Task: estimate the HSE result for a Zr atom (bonded to 6 O at 2.02 to 2.32 Å; 2.4 Å from the defect's centre; 5.0 Å into the amorphous ZrO2 from the interface) at an O vacancy (charge +1; spin moment 1 μB; 3.1 Å into the amorphous ZrO2 from the interface) in a stack of bilayer of a-ZrO₂ on top of a-Al₂O₃ (remark: one small model of the interface; includes a wider rearrangement of the stack).
Answer: intrinsic-atomic-orbital (IAO) charge of Zr (ground state) 1.59 e

Task: estimate the HSE result for a Zr atom (bonded to 1 H at 1.97 Å and 7 O at 2.03 to 2.38 Å; bonded to the added H; 1.0 Å into the orthorhombic Hf0.5Zr0.5O2 from the interface) at interstitial H (charge -1; 1.1 Å into the orthorhombic Hf0.5Zr0.5O2 from the interface) in a stack of orthorhombic Hf0.5Zr0.5O2(100) on amorphous SiO2 (remark: one small model of the interface; the alloy is an ordered stand-in).
Answer: intrinsic-atomic-orbital (IAO) charge of Zr (ground state) 1.54 e